Calculated properties

| Crystal | System | Method | Remark | Distance from F to the nearest surface Rh atom [angstrom] | Longest F–Rh bond length to the surface [angstrom] | Vertical position with respect to the top non-H surface atom prior to adsorption [angstrom] |
|---|---|---|---|---|---|---|
| bare Rh(111) | F atom (bonded to 3 Rh of the surface; one of 2 alike) of reacted F2 (split into 2 × F (on Rh)), coverage 1.01 per nm² | r²SCAN+rVV10 | other products may be lower | 2.19 | 2.23 | 1.6 |